{"formula": "ZrZnGaAl intermetallic", "sg": "Pmmm, no. 47", "xc": "r2SCAN meta-GGA", "nearest neighbours (Zn–Al) [Å]": 2.85, "nearest neighbours (Zr–Ga) [Å]": 2.85}
{"formula": "TiVMnFe intermetallic", "sg": "F-43m, no. 216", "xc": "r2SCAN meta-GGA", "nearest neighbours (Ti–Fe) [Å]": 2.59, "nearest neighbours (Ti–Mn) [Å]": 2.59, "nearest neighbours (V–Mn) [Å]": 2.59}
{"formula": "TaPd6Ag3 intermetallic", "sg": "P21/m, no. 11", "xc": "r2SCAN meta-GGA", "nearest neighbours (Ta–Pd) [Å]": 2.58, "nearest neighbours (Pd–Pd) [Å]": 2.72, "nearest neighbours (Pd–Ag) [Å]": 2.79}
{"formula": "Li7(NH)3(NH2)", "sg": "Pna21", "xc": "r2SCAN meta-GGA", "nearest neighbours (N–H) [Å]": 1.02, "nearest neighbours (Li–N) [Å]": 1.96}
{"formula": "C", "sg": "P63/mmc, no. 194", "xc": "r²SCAN+rVV10", "nearest neighbours (C–C) [Å]": 1.42}
{"formula": "Ca3Cu3As4O16", "sg": "C2, no. 5", "xc": "r²SCAN+U", "nearest neighbours (As–O) [Å]": 1.65, "nearest neighbours (Cu–O) [Å]": 1.90, "nearest neighbours (Ca–O) [Å]": 2.26}
{"formula": "BiMg2HfO6", "sg": "R3", "xc": "r2SCAN meta-GGA", "nearest neighbours (Hf–O) [Å]": 2.04, "nearest neighbours (Mg–O) [Å]": 2.04, "nearest neighbours (Bi–O) [Å]": 2.20}
{"formula": "Rb3La2CeS6 (rubidium lanthanum cerium sulfide)", "sg": "C2/m, no. 12", "xc": "r²SCAN+rVV10", "nearest neighbours (Ce–S) [Å]": 2.88, "nearest neighbours (La–S) [Å]": 2.91, "nearest neighbours (Rb–S) [Å]": 3.35}
{"formula": "C28H22Cl2CuN6O2S2", "sg": "P-1", "xc": "r²SCAN+rVV10", "nearest neighbours (Cu–Cl) [Å]": 2.28}
{"formula": "LaNiZnAl intermetallic", "sg": "R3m, no. 160", "xc": "r2SCAN meta-GGA", "nearest neighbours (Ni–Al) [Å]": 2.47, "nearest neighbours (Zn–Al) [Å]": 2.59, "nearest neighbours (La–Ni) [Å]": 2.80}
{"formula": "USI3", "sg": "Imma, no. 74", "xc": "r²SCAN+rVV10", "nearest neighbours (U–S) [Å]": 2.56, "nearest neighbours (U–I) [Å]": 2.87}
{"formula": "Sc3FeSn3 intermetallic", "sg": "C2/m, no. 12", "xc": "r2SCAN meta-GGA", "nearest neighbours (Fe–Sn) [Å]": 2.54, "nearest neighbours (Sc–Fe) [Å]": 2.90, "nearest neighbours (Sc–Sn) [Å]": 2.91}